{"compound": "gas-phase reaction POCl3 + HF → POFCl2 + HCl", "method": "transition-state theory on ωB97M-V//PBE0-D3(BJ)", "remark": "not checked against measurements; the barrier from the reactants' complex may be much higher", "log10(k_obs/s⁻¹) under pseudo-first-order conditions, 100 Pa co-reactant, 200 °C": -18.2, "log10(k_obs/s⁻¹) under pseudo-first-order conditions, 100 Pa co-reactant, 300 °C": -14.4, "log10(k_obs/s⁻¹) under pseudo-first-order conditions, 100 Pa co-reactant, 400 °C": -11.8}
{"compound": "the gas-phase reaction Ta(NtBu)(NEtMe)3 + SiH4 → Ta(NtBu)H(NEtMe)2 + SiH3(NEtMe)", "method": "transition-state theory on ωB97M-V//PBE0-D3(BJ)", "remark": "not checked against measurements; the saddle lies below the separated products", "log10(k_obs/s⁻¹) under pseudo-first-order conditions, 100 Pa co-reactant, 200 °C": -3.8, "log10(k_obs/s⁻¹) under pseudo-first-order conditions, 100 Pa co-reactant, 300 °C": -2.9, "log10(k_obs/s⁻¹) under pseudo-first-order conditions, 100 Pa co-reactant, 400 °C": -2.3}
{"compound": "gas-phase reaction SbEt3 + NH3 → SbEt2(NH2) + C2H6", "method": "transition-state theory on CCSD(T)//PBE0-D3(BJ)", "remark": "not checked against measurements; the barrier from the reactants' complex may be much higher", "log10(k_obs/s⁻¹) under pseudo-first-order conditions, 100 Pa co-reactant, 200 °C": -20.4, "log10(k_obs/s⁻¹) under pseudo-first-order conditions, 100 Pa co-reactant, 300 °C": -16.3, "log10(k_obs/s⁻¹) under pseudo-first-order conditions, 100 Pa co-reactant, 400 °C": -13.5}
{"compound": "gas-phase reaction InEt3 + H2S → InEt2(SH) + C2H6", "method": "transition-state theory on ωB97M-V//PBE0-D3(BJ)", "remark": "not checked against measurements; the barrier from the reactants' complex may be much higher", "log10(k_obs/s⁻¹) under pseudo-first-order conditions, 100 Pa co-reactant, 200 °C": -2.0, "log10(k_obs/s⁻¹) under pseudo-first-order conditions, 100 Pa co-reactant, 300 °C": -1.3, "log10(k_obs/s⁻¹) under pseudo-first-order conditions, 100 Pa co-reactant, 400 °C": -0.8}
{"compound": "gas-phase reaction Rh(MeCp)(C2H4)2 + H2 → RhH(C2H4)2 + MeCpH", "method": "transition-state theory on PBE0-D3(BJ)", "remark": "not checked against measurements; the saddle lies below the separated products; oxidative addition wasn't searched", "log10(k_obs/s⁻¹) under pseudo-first-order conditions, 100 Pa co-reactant, 200 °C": -12.9, "log10(k_obs/s⁻¹) under pseudo-first-order conditions, 100 Pa co-reactant, 300 °C": -10.0, "log10(k_obs/s⁻¹) under pseudo-first-order conditions, 100 Pa co-reactant, 400 °C": -7.9}
{"compound": "the gas-phase reaction As(OEt)3 + H2O → As(OH)(OEt)2 + EtOH", "method": "transition-state theory on ωB97M-V", "remark": "not checked against measurements; the barrier from the reactants' complex may be much higher", "log10(k_obs/s⁻¹) under pseudo-first-order conditions, 100 Pa co-reactant, 200 °C": -9.5, "log10(k_obs/s⁻¹) under pseudo-first-order conditions, 100 Pa co-reactant, 300 °C": -7.5, "log10(k_obs/s⁻¹) under pseudo-first-order conditions, 100 Pa co-reactant, 400 °C": -6.1}
{"compound": "gas-phase reaction Zn(OEt)2 + NH3 → Zn(NH2)(OEt) + EtOH", "method": "transition-state theory on CCSD(T)//PBE0-D3(BJ)", "remark": "not checked against measurements; the saddle lies below the separated products; the reactants first form a complex; the barrier from the reactants' complex may be much higher", "log10(k_obs/s⁻¹) under pseudo-first-order conditions, 100 Pa co-reactant, 200 °C": 3.3, "log10(k_obs/s⁻¹) under pseudo-first-order conditions, 100 Pa co-reactant, 300 °C": 3.1, "log10(k_obs/s⁻¹) under pseudo-first-order conditions, 100 Pa co-reactant, 400 °C": 3.1}
{"compound": "gas-phase reaction SiH3(NEt2) + H2O → SiH3(OH) + HNEt2", "method": "transition-state theory on ωB97M-V//PBE0-D3(BJ)", "remark": "not checked against measurements; the barrier from the reactants' complex may be much higher", "log10(k_obs/s⁻¹) under pseudo-first-order conditions, 100 Pa co-reactant, 200 °C": -5.7, "log10(k_obs/s⁻¹) under pseudo-first-order conditions, 100 Pa co-reactant, 300 °C": -4.4, "log10(k_obs/s⁻¹) under pseudo-first-order conditions, 100 Pa co-reactant, 400 °C": -3.5}
{"compound": "gas-phase reaction RhF3 + SiH4 → RhHF2 + SiH3F", "method": "transition-state theory on r²SCAN-D4//ωB97M-V", "remark": "not checked against measurements; the reactants first form a complex; oxidative addition wasn't searched; at the collision or kT/h limit", "log10(k_obs/s⁻¹) under pseudo-first-order conditions, 100 Pa co-reactant, 400 °C": 6.8}
{"compound": "gas-phase reaction GeCl4 + H2S → GeCl3(SH) + HCl", "method": "transition-state theory on CCSD(T)//PBE0-D3(BJ)", "remark": "not checked against measurements; the barrier from the reactants' complex may be much higher", "log10(k_obs/s⁻¹) under pseudo-first-order conditions, 100 Pa co-reactant, 200 °C": -12.6, "log10(k_obs/s⁻¹) under pseudo-first-order conditions, 100 Pa co-reactant, 300 °C": -9.8, "log10(k_obs/s⁻¹) under pseudo-first-order conditions, 100 Pa co-reactant, 400 °C": -7.9}
{"compound": "the gas-phase reaction RhI3 + NH3 → RhI2(NH2) + HI", "method": "transition-state theory on PBE0-D3(BJ)", "remark": "not checked against measurements; the saddle lies below the separated products; a ground state's spin is unsure; the barrier from the reactants' complex may be much higher", "log10(k_obs/s⁻¹) under pseudo-first-order conditions, 100 Pa co-reactant, 200 °C": -3.8, "log10(k_obs/s⁻¹) under pseudo-first-order conditions, 100 Pa co-reactant, 300 °C": -2.5, "log10(k_obs/s⁻¹) under pseudo-first-order conditions, 100 Pa co-reactant, 400 °C": -1.7}
{"compound": "the gas-phase reaction SeF2 + H2O → SeF(OH) + HF", "method": "transition-state theory on ωB97M-V//PBE0-D3(BJ)", "remark": "not checked against measurements; the barrier from the reactants' complex may be much higher", "log10(k_obs/s⁻¹) under pseudo-first-order conditions, 100 Pa co-reactant, 200 °C": -9.5, "log10(k_obs/s⁻¹) under pseudo-first-order conditions, 100 Pa co-reactant, 300 °C": -7.3, "log10(k_obs/s⁻¹) under pseudo-first-order conditions, 100 Pa co-reactant, 400 °C": -5.8}
{"compound": "the gas-phase reaction WO2Cl2 + H2O → WO2Cl(OH) + HCl", "method": "transition-state theory on ωB97M(2)//PBE0-D3(BJ)", "remark": "not checked against measurements; the barrier from the reactants' complex may be much higher", "log10(k_obs/s⁻¹) under pseudo-first-order conditions, 100 Pa co-reactant, 200 °C": -2.0, "log10(k_obs/s⁻¹) under pseudo-first-order conditions, 100 Pa co-reactant, 300 °C": -1.2, "log10(k_obs/s⁻¹) under pseudo-first-order conditions, 100 Pa co-reactant, 400 °C": -0.6}
{"compound": "gas-phase reaction SiH2(NHtBu)2 + H2O → SiH2(NHtBu)(OH) + tBuNH2", "method": "transition-state theory on PBE0-D3(BJ)", "remark": "not checked against measurements; the barrier from the reactants' complex may be much higher", "log10(k_obs/s⁻¹) under pseudo-first-order conditions, 100 Pa co-reactant, 200 °C": -5.4, "log10(k_obs/s⁻¹) under pseudo-first-order conditions, 100 Pa co-reactant, 300 °C": -4.1, "log10(k_obs/s⁻¹) under pseudo-first-order conditions, 100 Pa co-reactant, 400 °C": -3.2}
{"compound": "gas-phase reaction Ge(hfac)2 + H2O → Ge(OH)(hfac) + Hhfac", "system": "hfac: hexafluoroacetylacetonato", "method": "transition-state theory on r²SCAN-D4//PBE0-D3(BJ)", "remark": "not checked against measurements; the saddle lies below the separated products; the reactants first form a complex; the barrier from the reactants' complex may be much higher", "log10(k_obs/s⁻¹) under pseudo-first-order conditions, 100 Pa co-reactant, 200 °C": 3.6, "log10(k_obs/s⁻¹) under pseudo-first-order conditions, 100 Pa co-reactant, 300 °C": 3.3, "log10(k_obs/s⁻¹) under pseudo-first-order conditions, 100 Pa co-reactant, 400 °C": 3.1}
{"compound": "gas-phase reaction SiMe3(NHSiMe3) + NH3 → SiMe3(NH2) + SiMe3(NH2)", "method": "transition-state theory on CCSD(T)//PBE0-D3(BJ)", "remark": "not checked against measurements; the barrier from the reactants' complex may be much higher", "log10(k_obs/s⁻¹) under pseudo-first-order conditions, 100 Pa co-reactant, 200 °C": -16.9, "log10(k_obs/s⁻¹) under pseudo-first-order conditions, 100 Pa co-reactant, 300 °C": -13.7, "log10(k_obs/s⁻¹) under pseudo-first-order conditions, 100 Pa co-reactant, 400 °C": -11.3}
{"compound": "gas-phase reaction GeBr4 + NH3 → GeBr3(NH2) + HBr", "method": "transition-state theory on CCSD(T)//PBE0-D3(BJ)", "remark": "not checked against measurements; the barrier from the reactants' complex may be much higher", "log10(k_obs/s⁻¹) under pseudo-first-order conditions, 100 Pa co-reactant, 200 °C": -5.1, "log10(k_obs/s⁻¹) under pseudo-first-order conditions, 100 Pa co-reactant, 300 °C": -3.8, "log10(k_obs/s⁻¹) under pseudo-first-order conditions, 100 Pa co-reactant, 400 °C": -2.8}
{"compound": "gas-phase reaction Ir(iPr-amd)(C2H4)2 + NH3 → Ir(NH2)(C2H4)2 + HiPr-amd", "system": "iPr-amd: N,N'-diisopropylacetamidinato", "method": "transition-state theory on ωB97M(2)//PBE0-D3(BJ)", "remark": "not checked against measurements; the saddle lies below the separated products; the barrier from the reactants' complex may be much higher", "log10(k_obs/s⁻¹) under pseudo-first-order conditions, 100 Pa co-reactant, 200 °C": -7.0, "log10(k_obs/s⁻¹) under pseudo-first-order conditions, 100 Pa co-reactant, 300 °C": -4.1, "log10(k_obs/s⁻¹) under pseudo-first-order conditions, 100 Pa co-reactant, 400 °C": -2.0}
{"compound": "the gas-phase reaction Ti(OtBu)4 + H2S → Ti(OtBu)3(SH) + tBuOH", "method": "transition-state theory on ωB97M-V//PBE0-D3(BJ)", "remark": "not checked against measurements; the saddle lies below the separated products; the barrier from the reactants' complex may be much higher", "log10(k_obs/s⁻¹) under pseudo-first-order conditions, 100 Pa co-reactant, 200 °C": -2.9, "log10(k_obs/s⁻¹) under pseudo-first-order conditions, 100 Pa co-reactant, 300 °C": -2.1, "log10(k_obs/s⁻¹) under pseudo-first-order conditions, 100 Pa co-reactant, 400 °C": -1.6}
{"compound": "gas-phase reaction Si(nPr)(OMe)3 + NH3 → Si(NH2)(OMe)3 + C3H8", "method": "transition-state theory on CCSD(T)//PBE0-D3(BJ)", "remark": "not checked against measurements; the barrier from the reactants' complex may be much higher", "log10(k_obs/s⁻¹) under pseudo-first-order conditions, 100 Pa co-reactant, 200 °C": -23.1, "log10(k_obs/s⁻¹) under pseudo-first-order conditions, 100 Pa co-reactant, 300 °C": -18.8, "log10(k_obs/s⁻¹) under pseudo-first-order conditions, 100 Pa co-reactant, 400 °C": -15.7}
{"compound": "gas-phase reaction ZrF4 + H2S → ZrF3(SH) + HF", "method": "transition-state theory on ωB97M-V//PBE0-D3(BJ)", "remark": "not checked against measurements; the saddle lies below the separated products; the barrier from the reactants' complex may be much higher", "log10(k_obs/s⁻¹) under pseudo-first-order conditions, 100 Pa co-reactant, 200 °C": -3.1, "log10(k_obs/s⁻¹) under pseudo-first-order conditions, 100 Pa co-reactant, 300 °C": -2.0, "log10(k_obs/s⁻¹) under pseudo-first-order conditions, 100 Pa co-reactant, 400 °C": -1.2}
{"compound": "gas-phase reaction Mg(EtCp)2 + H2O → Mg(EtCp)(OH) + EtCpH", "method": "transition-state theory on ωB97M-V//PBE0-D3(BJ)", "remark": "not checked against measurements; the saddle lies below the separated products; the barrier from the reactants' complex may be much higher", "log10(k_obs/s⁻¹) under pseudo-first-order conditions, 100 Pa co-reactant, 200 °C": 0.5, "log10(k_obs/s⁻¹) under pseudo-first-order conditions, 100 Pa co-reactant, 300 °C": 0.8, "log10(k_obs/s⁻¹) under pseudo-first-order conditions, 100 Pa co-reactant, 400 °C": 1.1}
{"compound": "the gas-phase reaction SiMe2Cl2 + NH3 → SiMe2Cl(NH2) + HCl", "method": "transition-state theory on ωB97M-V//PBE0-D3(BJ)", "remark": "not checked against measurements; the barrier from the reactants' complex may be much higher", "log10(k_obs/s⁻¹) under pseudo-first-order conditions, 100 Pa co-reactant, 200 °C": -2.4, "log10(k_obs/s⁻¹) under pseudo-first-order conditions, 100 Pa co-reactant, 300 °C": -1.6, "log10(k_obs/s⁻¹) under pseudo-first-order conditions, 100 Pa co-reactant, 400 °C": -1.1}
{"compound": "gas-phase reaction RhCl3 + SiH4 → RhHCl2 + SiH3Cl", "method": "transition-state theory on ωB97M-V//PBE0-D3(BJ)", "remark": "not checked against measurements; a ground state's spin is unsure; the reactants first form a complex; the products need a change of spin; a lower saddle may have been missed; oxidative addition wasn't searched", "log10(k_obs/s⁻¹) under pseudo-first-order conditions, 100 Pa co-reactant, 300 °C": 6.6, "log10(k_obs/s⁻¹) under pseudo-first-order conditions, 100 Pa co-reactant, 400 °C": 6.1}